- NbSe2ICl (P-1), neutral Vac_Cl defect, periodic cell with 30 atoms: rVV10 total magnetic moment per cell 1 μB, largest single-site spin moment (m_max) 0.541 μB
- Au4Ag7Sb (C2/m), neutral Vac_Ag defect (site 3 of 4), 36-site supercell, all Δμ = 0 relative to the elemental phases: PBEsol formation energy 0.38 eV
- (10-10)-oriented Sc6AgTe2 surface (P-62m), 6.7-Å-thick slab: PBEsol density of states N(E) averaged over approximately E_F ± 0.2 eV 1.536 states/eV per atom
- SrScSb (P4/nmm), neutral Sc-on-Sb antisite, 24-atom cell: r²SCAN density of states N(E) averaged over approximately E_F ± 0.4 eV 1.053 states/eV per atom
- (110)-oriented ScZr4In5 surface (P4/mmm), 8.8-Å-thick slab: HSE06 work function Φ 3.87 eV
- (11-20)-oriented ordered AlAs0.25Sb0.75 surface (P3m1), 8.5-Å-thick slab: LDA calculated energy band gap 1.33 eV
- Cd2Zn2S3Te (P3m1), Se_Te defect (next to 1 Cd and 3 Zn), 1 of 6 replaced: PBEsol energy of substitution -0.70 eV
- Co2Ge3 (C2/c): HSE06 (remark: doubtful: it includes the strain energy of another functional's geometry) formation energy from the elements 0.07 eV per atom